Computed values

Task: estimate the DFT (LDA) result for bcc In(111) surface (7.7 Å slab) (remark: doubtful: it includes the strain energy of another functional's geometry).
Answer: surface energy σ 0.5 J/m^2
In the lab, In (phase not stated) shows a mean surface energy of 0.674 J/m² (high temperature, printed temperature unit doubtful).

Q: What does PET-OMAD-S+D3(BJ) (machine-learned potential) give for ordered CdS₀.₅Se₀.₅(112̄0) surface in R3m (6.3 Å slab)?
A: The surface energy σ is 0.6 J/m^2.